[DFT (r2SCAN)] aluminum nitride (AlN), Ge-for-Al substitution paired with a B-for-Al substitution, charge state -1: Bader charge of N (one atom 1.2 Å from the defect's centre) = -2.28 e, Bader charge of N (one atom 2.4 Å from the defect's centre) = -2.31 e, Bader charge of Al (mean over 2 atoms 2.4 Å from the defect's centre) = 2.41 e, Bader charge of N (mean over 2 atoms 2.8 Å from the defect's centre, the lower in value of 2 sorts there) = -2.37 e, Bader charge of N (mean over 2 atoms 2.8 Å from the defect's centre, the higher in value of 2 sorts there) = -2.19 e, Bader charge of Al (mean over 2 atoms 3.0 Å from the defect's centre) = 2.41 e
[r²SCAN on r²SCAN+rVV10 geometries] β-Si₃N₄(0001) surface with 6.0 NH₂ and 6.0 NH groups per nm², N atom (in a molecule with no bond to the surface; bonded to 2 C and Ti; accepting an H bond from N; one of 4 alike) of intact adsorbed Ti(NMe2)4, coverage 0.67 × 10¹⁴ cm⁻²: Bader charge of N (ground state) = -1.26 e, Bader charge of N (with the core hole, counting its charge) = -1.19 e, adsorbate's gain of Bader electrons with the core hole (which overstates the charge transfer) = 0.06, range of the initial-state N 1s shifts over the like atoms (highest less lowest) = 0.44 eV
[DFT (r2SCAN)] wurtzite GaN (P63mc), Be on Ga's site next to F on N's site, charge +1: Bader charge of N (mean over 3 atoms 2.3 Å from the defect's centre) = -1.78 e, Bader charge of Ga (mean over 2 atoms 2.7 Å from the defect's centre) = 1.64 e, Bader charge of Ga (one atom 2.8 Å from the defect's centre) = 1.64 e, Bader charge of N (mean over 2 atoms 3.4 Å from the defect's centre) = -1.60 e, Bader charge of Ga (mean over 2 atoms 3.7 Å from the defect's centre) = 1.61 e, Bader charge of N (mean over 2 atoms 3.9 Å from the defect's centre) = -1.61 e
[r²SCAN on r²SCAN+rVV10 geometries] (111) face of TiN with NH filling all positions of the missing next nitrogen layer, N atom (bonded to 2 H, and to Ti of the surface) of intact adsorbed NH2, coverage 1.08 × 10¹⁴ cm⁻² (remark: an idealized termination; at best metastable, as a reacted form is lower; a bond of the surface opens): Bader charge of N (ground state) = -1.39 e